Crystal; Space group; System; Functional; Result; measured
KNaSnSi; C2/c; -; r2SCAN; volume 33 Å³/atom; -
KRhBi6; R-3; -; r2SCAN; formation energy -0.1 eV/atom; -
half-Heusler TiNiSn; -; -; r2SCAN; "shear modulus 76.5 GPa; Young's modulus 194 GPa"; shear modulus = 67.5 GPa (half-Heusler, isotropic polycrystal, printed as c44, RUS), Young's modulus = 171.6 GPa (half-Heusler, polycrystal, RUS)
Cr2O3F; P1; -; r²SCAN+U; volume 10 Å³/atom; -
Rb2Ti2O5; C2/c; -; r²SCAN+U; magnetic moment 0.0 μB/atom; -
RbFe2V2O8; P-1; -; r²SCAN+U; computed least direct gap 1.03 eV; -
RbCdClF2; P4mm; -; HSE06; formation energy -2.2 eV/atom; -
PaTi2Si2C; P4/mmm; -; r2SCAN; formation energy -0.8 eV/atom; -
Rb2KRhF6; Fm-3m; -; r2SCAN; formation energy -2.6 eV/atom; -
PbNi3O6; R3; -; r²SCAN+U; magnetic moment 0.0 μB/atom; -
RbPb2ClF4; P4/mmm; -; an optimally tuned hybrid with spin-orbit coupling; computed band gap 4.9 eV; -
LiNbIrGa; F-43m; -; r2SCAN; "density 10.45 g/cm³; energy above competing phases -91 meV/atom; cohesive energy 5.16 eV/atom"; -
LiSrFeF6; P2_1/c; -; r²SCAN+U; volume 13 Å³/atom; -
SrGe(BO3)2; Pa-3; no spin; r2SCAN; "density 4.58 g/cm³; cohesive energy 5.98 eV/atom"; -
LuOBr; R-3m; -; r²SCAN+D4; magnetic moment 0.0 μB/atom; -
Li3Ni4TiO8; C2/m; -; r2SCAN; "density 5.12 g/cm³; energy above competing phases 23 meV/atom; cohesive energy 5.05 eV/atom; states at Fermi level 0.22 per eV per atom"; -
TlF2; C2/c; -; r²SCAN+rVV10; "density 7.71 g/cm³; cohesive energy 3.38 eV/atom"; -
FeAu; P4/mmm; -; PBEsol with spin-orbit coupling, self-consistent; "self-consistent anisotropy constant K in PBEsol 0.62 MJ/m³; self-consistent anisotropy energy per magnetic atom in PBEsol 0.116 meV"; -
Mn5GeTe3; P4/nmm; -; r²SCAN+rVV10; volume 25 Å³/atom; -
Ba2LaIrO6; C2/m; -; HSE06; computed band gap 1.3 eV; -
NiTa2Se4; P-3m1; -; r²SCAN+rVV10; "density 9.22 g/cm³; energy above competing phases 88 meV/atom; cohesive energy 5.36 eV/atom; states at Fermi level 0.41 per eV per atom"; -
Be2(BO3)F·H2O; P1; -; r2SCAN; volume 9 Å³/atom; -
ZrMn2Pt3Sb3; C222; -; r2SCAN; magnetic moment 1.0 μB/atom; -
AgBO2; I-42d; -; r2SCAN; "density 6.78 g/cm³; energy above competing phases 133 meV/atom; cohesive energy 5.24 eV/atom"; -